DFT results

1. B atom replacing Si at the coincident-lattice interface between tetragonal MoSi2(110) and the (001) face of TiN, solute substitution for Si at a distance of 1.4 Å from the interface plane, one solute per 1.06 nm², 6:12 surface-cell coincidence, 1.7° rotation, strain on TiN 2.7% and -3.8%: DFT-r2SCAN (remark: not checked against measurements; an idealized interface, with no sites tried inside the TiN) segregation energy from a substitutional site in bulk MoSi2 (negative if bound) -0.91 eV
2. Al on Si at the coincident-site interface of tetragonal MoSi2 (110) and β Si3N4 (0001), solute substitution for Si at a distance of 1.0 Å from the interface plane, one solute per 0.53 nm², 3:1 surface-cell coincidence, 29.9° rotation, strain on Si3N4 3.1% and 2.8%: DFT-r2SCAN (remark: not checked against measurements; an idealized interface, with no sites tried inside the Si3N4) segregation energy from a substitutional site in bulk MoSi2 (negative if bound) 0.00 eV
3. As substituting for Si at the coincidence interface of tetragonal MoSi2(110) with N-terminated WC-type TaN(0001), one solute atom per 0.71 nm², matched at 4:9 surface cells, rotated by 0.1°, TaN strained by 2.8% and 2.5%: RPBE (remark: not checked against measurements; an idealized interface, with no sites tried inside the TaN) segregation energy from a substitutional site in bulk MoSi2 (negative if bound) (most stable site) -0.77 eV
4. B substituting for Si at the coincidence interface of tetragonal MoSi2(110) with Ti(0001), substituting for Si 1.4 Å from the interface plane, one solute atom per 0.71 nm², matched at 4:9 surface cells, rotated by 0.1°, Ti strained by 2.8% and 2.5%: DFT-r2SCAN (remark: not checked against measurements; an idealized interface, with no sites tried inside the Ti; a lower structure may exist; a lower, rearranged form isn't counted) segregation energy from a substitutional site in bulk MoSi2 (negative if bound) -0.94 eV
5. B substituting for Si at the metastable form of the coincidence interface of tetragonal MoSi2(110) with O-terminated α-quartz SiO2(0001), most compressed Si site substituted (one solute per 1.59 nm²), 9:7 commensurate cells, misorientation 19°, SiO2 strains 4.4% and 4%: DFT-r2SCAN (remark: not checked against measurements; an idealized interface, with no sites tried inside the SiO2; the partner has distorted; the clean interface may be only metastable; the host has moments that may be an artifact) segregation energy from a substitutional site in bulk MoSi2 (negative if bound) -0.50 eV
6. tetragonal MoSi2(110)/bcc Ta(110) coincidence interface with B substituting for Si, one impurity atom per 1.06 nm², near-coincidence match of 3:7 surface cells, in-plane rotation 24.7°, misfit accommodated by straining the tantalum 1.4% and -3.1%: DFT-PBEsol (remark: not checked against measurements; an idealized interface, with no sites tried inside the Ta; the solute relaxes over 1 Å off that site) segregation energy from a substitutional site in bulk MoSi2 (negative if bound) (most stable site) -0.01 eV
7. P substituting for Si at the (114)[1-10] symmetric tilt grain boundary in C11b MoSi2, one solute atom per 0.81 nm²: RPBE (remark: not checked against measurements) segregation energy from a substitutional site in bulk MoSi2 (negative if bound) (most stable site) -0.34 eV